Formula	Symmetry	Case	Theory	Remark	Axial ⁹¹Zr hyperfine coupling b (A∥ = a + 2b) [MHz]
monoclinic zirconia	-	Ti–Y complex (Ti_Zr–Y_Zr), charge 0, spin 1/2, about C1 symmetry, nucleus: Zr with 7 O at 2.01 to 2.35 Å, 2.19 Å from the atom with the most spin	r²SCAN on HSE06 geometries	a lower, rearranged state exists; the isotropic part lacks core polarization; in a test radical the isotropic part was over 25% off the all-electron value	-0.73
HZO	Pc	F–Ga complex (F_O–Ga_Hf), polar orthorhombic phase, Hf and Zr in alternate (001) planes, charge +1, spin 1/2, on the O site with 2 Hf and 1 Zr at a mean 2.11 Å, about C1 symmetry, nucleus: Zr with 7 O at 2.02 to 2.37 Å, 2.37 Å from the atom with the most spin	r²SCAN on HSE06 geometries	a lower, rearranged state exists; the isotropic part lacks core polarization; in a test radical the isotropic part was over 25% off the all-electron value	0.40
2H-aluminum nitride	-	Y–Zr complex (Y_Al–Zr_Al), charge 0, spin 1/2, about Cs symmetry, nucleus: Zr with 5 N at 2.05 to 2.72 Å, part of the defect and with the most spin	HSE06 hybrid DFT	hardly checked against measurements for such a metal; the orbital term is left out, and may be large; the isotropic part lacks core polarization	15.5
zirconium silicate	I4₁/amd	F–vacancy complex (F_O–V_O), charge 0, spin 1/2, about Cs symmetry, nucleus: Zr with 6 O at 2.11 to 2.27 Å and 1 F at 2.28 Å, 3.07 Å from the atom with the most spin	DD-PBE0 on HSE06 geometries	hardly checked against measurements for such a metal; this charge is never the stable one; the orbital term is left out, and may be large; the isotropic part lacks core polarization	-11.9
HfO2	Pca21	Si on Hf's site next to Zr on Hf's site, charge +1, spin 1/2, about C1 symmetry, nucleus: Zr with 7 O at 2.00 to 2.71 Å, part of the defect, 2.71 Å from the atom with the most spin	HSE06 hybrid DFT	the electron may be partly the host's own; the isotropic part lacks core polarization	-0.44